Calculated properties

Formula & System & Method & Remark & Result \\
\hline
tetragonal SrTiO3 & substitutional Ag impurity at the Ti site, spin magnetic moments of 2 and 1 μB in charge states -1 and -2, respectively & DD-r2SCAN & depends on the cell's size; may include a distortion of the host itself; such values missed their lab check & PL FWHM (0 K, electron capture, initial charge -1) 0.47 eV; photoluminescence linewidth at 0 K for recombination of a valence-band hole with the defect in charge state -2 0.47 eV \\
H-terminated Si(111) (one H per surface Si) after addition of 5.2 HCl per nm² & recoil ejection of H from the surface, H atom 2.27 Å below the topmost atom, with 1 H-Si bond to the surface, 4.203 eV recoil along the outward surface normal, 1.15 nm² cell, 0 K, single trajectory & r2SCAN molecular dynamics & - & maximum restoring force F_max on H 2.67 eV/Å; outward z-displacement of H at max. force 1.15 Å; off-normal flight angle at the point of H escape 44 degrees; lateral kinetic energy of the H atom as it clears the surface 0.16 eV; E_kin of the slab at the instant the ejected H clears the surface 0.14 eV; maximum displacement magnitude among slab atoms when the H recoil has just cleared the surface 0.53 Å \\
a-SiO2 terminated by OH at an areal density of 4.1 nm⁻² & band of the O-H stretch of hydrogen-bonded OH bonded to Si (the 3rd highest in wavenumber of 3 such; one mode per cell) at the reacting site after the step O-H* + SiMe3(OMe) → O-SiMe2(OMe)* + CH4, 1.5 nm² surface cell & r2SCAN+rVV10 & such values missed their lab check in r2SCAN+rVV10; one small patch, and a learned potential made the glass; the product may have lower forms; rough for a hydrogen-bonded group & Morse-corrected vibrational frequency 2894 cm^-1 \\
the aqueous cleavage of the B-O bond of B(OH)2-OSi(OH)3 (a cluster model of borosilicate glass) by acid hydrolysis with H3O⁺ & 4 further explicit waters, etchant at 1 mol/L, associative path & LC-ωPBE-D3(BJ)/SMD//B3LYP-D4 & this method missed its lab check; probably too high, as the hydronium must stay beside the bond & ΔG‡ at 25 °C (maximum rise in G from the reactants or any prior minimum) 65.8 kJ/mol; log10(k_Eyring/s⁻¹) per bond at 25 °C with 1 mol/L etchant 1.3 \\
bare W(110) & band of the N-H stretch of NH bonded to C and two W (one mode per cell) at the reacting site after the step aniline → NHPh* + H* (aniline dissociates at a bond to H), 1.1 nm² cell & rev-vdW-DF2 & the product may have lower forms & average length of the bonds undergoing the stretching vibration 1.028 Å \\
acidic Si–O hydrolysis (cluster: Si(CH3)(OH)2-OSiH3, model for: low-k SiCOH, etchant: aq. H3O⁺) & no added explicit water, 1 mol L⁻¹ etchant, associative reaction path & LC-ωPBE-D3(BJ)/SMD//B3LYP-D4 & this method missed its lab check; the change with temperature is unreliable; with so few waters the barrier may be far off & log10(k_Eyring/s⁻¹) per bond at 80 °C with 1 mol/L etchant 1.6; log10(k_Eyring/s⁻¹) per bond at 160 °C with 1 mol/L etchant 3.5 \\
reaction of F⁻ with SiF3-CF3 in water that breaks the Si-C bond (cluster model of an as-made or post-plasma low-k film) & 3 additional explicit water molecules, 1 M etchant, associative mechanism & ωB97M-V/C-PCM//B3LYP-D4 & this method missed its lab check & ΔG(INT1, adduct) at 25 °C relative to separated reactants -87.4 kJ/mol; Gibbs free energy change ΔG on going from the separated reactants to the second TS (Si–O bond formation) at 25 °C -77.5 kJ/mol; G(INT2, adduct) − G(separated reactants) at 25 °C -103.9 kJ/mol; Gibbs free energy of TS3 relative to separated reactants, Si-C cleavage with H transfer, at 25 °C 10.4 kJ/mol; ΔGPC relative to isolated reactants (T = 25 °C) -184.1 kJ/mol \\
Al2O3 on a 4H-SiC(0001) substrate & O atom (bonded to 1 C at 1.45 Å and 1 Al at 1.76 Å with an angle of 138°; 2.4 Å from the defect's centre; 0.6 Å into the amorphous Al2O3 from the interface at the C face (000-1) of 4H-SiC) at an O vacancy (charge 0; 1.8 Å into the amorphous Al2O3 from the interface at the C face (000-1) of 4H-SiC) in a stack & hybrid DFT (HSE06) & one small model of the interface & ground-state intrinsic atomic orbital charge q_IAO of O -0.65 e \\
GaN & substitutional P impurity at the N site next to a substitutional Mn impurity at the Ga site, charge +2, spin 1, about C3v symmetry, nucleus: Ga with 4 N at 1.91 to 2.02 Å, 2.96 Å from the atom with the most spin, mean of 3 alike & r2SCAN on HSE06 geometries & the isotropic part lacks core polarization; in a test radical the isotropic part was over 25% off the all-electron value & gallium-69 contact hyperfine constant 32.5 MHz; Ga-69 dipolar hyperfine constant A_dip (A∥ = A_iso + 2A_dip) 2.87 MHz \\
bare (110)-oriented RuAl surface & ordered monolayer of the sulfonic acid C10H5F17O3S (R-SO3H → RSO3* + ½ H2, R = 1H,1H,2H,2H-perfluorodecyl) & rev-vdW-DF2 & this kind of calculation missed its lab check; r2SCAN+rVV10's magnetism here may be an artefact & packing density with the lowest energy per molecule among 2.28, 2.66 and 3.19 3.19 molecules/nm² \\
Hf_In defect near the interface between amorphous HfO2 and the amorphous In2O3 beneath it & d = 3.0 Å from interface 1 into a-In2O3, local coordination 6 × O & TASK & one site in one model; shallow levels aren't counted; includes a wider rearrangement of the stack & thermodynamically stable charge state with EF at the valence band maximum of amorphous In2O3 3 e; stable charge state with the Fermi level at the conduction band minimum of a-In2O3 1 e \\
AlF3* on Al-terminated Ni2Al3(10-11) & - & rev-vdW-DF2 & - & ΔZPE_ads 0.01 eV; net QTAIM charge on the adsorbate -1.42 e; ΔΦ (after minus before adsorption) at one adsorbate per 1.21 nm² 0.79 eV; harmonic ν_max of the adsorbate 810 cm^-1 \\
Ta substituting for Cu at the (112)[1-10] symmetric tilt grain boundary in θ-CuAl2 & one solute atom per 0.83 nm² & DFT (r2SCAN) & not checked against measurements & energy change on moving the solute from a substitutional site in bulk CuAl2 to the most stable segregation site -1.58 eV \\
amorphous In-Ga oxide (In:Ga = 1:2) & In atom (bonded to 6 O at 2.09 to 2.35 Å), defect-free, quenched sample 3 & r2SCAN with semicore states & such values missed their lab check, which had only other elements; a learned potential made the glass & quadrupole coupling constant C_Q of ¹¹⁵In -167 MHz \\
free-standing rutile (P42/mnm) GeO2(101) slab with 10 cation layers & uncovered surfaces & r2SCAN+rVV10 & not checked against measurements & average bond length in cation layer 1 from the surface (averaged over both surfaces) 1.815 Å; average bond length in cation layer 2 from the surface (averaged over both surfaces) 1.885 Å; average bond length in cation layer 3 from the surface (averaged over both surfaces) 1.888 Å; average bond length in cation layer 4 from the surface (averaged over both surfaces) 1.887 Å; average bond length in cation layer 5 from the surface (averaged over both surfaces) 1.887 Å \\
hydroxylated (0001) slab of wurtzite ZnO (bridging OH: 5.6 nm⁻²) & surface O atom (bonded to Zn, and to C of the adsorbate; accepting an H bond from O; 0.6 Å above the adsorbate-free surface's top heavy atom) beside intact adsorbed CO, areal coverage of 0.92 per square nanometer & r2SCAN on r2SCAN+rVV10 geometries & the slab has an unscreened polarization field; a bond of the surface opens & ground-state QTAIM charge of O -1.25 e; Bader charge of O with the core hole (hole charge included) -0.75 e \\